AcZn2PN4 (#121), neutral antisite P on the Zn sublattice, cell size N_atoms = 32
functional: DFT (r2SCAN)
mean outward relaxation of the nearest neighbours around the defect: 0.171 Å
displacement d_max of the most displaced host atom: 0.428 Å

Pd2Si (P-62m)
functional: hybrid DFT (HSE06)
remark: doubtful
VRH shear modulus G: 61.61 GPa
Poisson's ratio ν_H in the Hill approximation: 0.358
polycrystalline longitudinal sound velocity: 5.410 km/s
S-wave velocity of the polycrystalline material: 2.541 km/s
Θ_D (elastic): 353.5 K
experiment: Debye temperature 337 K (calorimetric, low-temperature specific heat)